Calculated properties

cubic Nb₆InSn [Pm3̄] (-2% strain applied along the [001] axis) was studied in DFT (r2SCAN), where its ρ_calc equals 8.834 g/cm3, its mean NN distance equals 2.681 Å, its smallest first-neighbour distance of tin equals 2.935 Å, its distance from tin to the furthest atom in its first coordination sphere equals 2.968 Å and its mean transverse normal strain equals 0.770 %.
orthorhombic TiGeO₄ [Cmmm] (under uniaxial strain of +1.5% in the [001] direction, other dimensions fixed) was studied in DSH, where its calculated band gap equals 3.65 eV.
Within HSE06+D3(BJ), monoclinic As₃PS₆ [P2₁] (remark: doubtful: it includes the strain energy of another functional's geometry) is found to have an energy of mixing ΔE_mix (reference states: As₂S₃ and P₂S₃, both in space group P21/c) of -0.102 meV atom⁻¹.
tetragonal BaAgGa₃ [I4̄m2] was studied in vdW-DF2, where its mean atomic volume equals 27.2 A^3/atom.
tetragonal Zr₃Pt₃Ge₂C [I4̄m2] was studied in DFT-PBEsol, where its lowest ω_opt(Γ) (< 0 if imaginary) equals 54.30 1/cm.
Within hybrid DFT (HSE06), rhombohedral MgSiO₃ [R3c] is found to have an electron effective mass of 0.43 m_0.
monoclinic NaO₂Cl [C2/c] was studied in DFT-PBEsol, where its mean atomic volume equals 15.0 A^3/atom.
Within DFT (r2SCAN), rhombohedral Au₂SnSb [R3̄m] (remark: without LO-TO splitting) is found to have a highest phonon wavenumber at q = 0 (without LO–TO splitting) of 115 1/cm.
orthorhombic Co₂HfSi₂ [Fmmm] was studied in DFT-PBEsol (remark: doubtful: it relaxed to a cell whose proportions differ from the given one's by over 8%), where its mean atomic volume equals 13.0 A^3/atom.
monoclinic WZrSi₂ [P2₁/m] was studied in HSE12s, where its mean atomic volume equals 15.6 A^3/atom.
tetragonal Cs₂PbCl₂At₂ [I4/mmm] was studied in DFT (LDA), where its lowest ω_opt(Γ) (< 0 if imaginary) equals 20.65 1/cm.
orthorhombic Mg₂MnHf₃Ir₆ [Immm] was studied in PET-OMat-S (machine-learned potential), where its mean atomic volume equals 16.2 A^3/atom.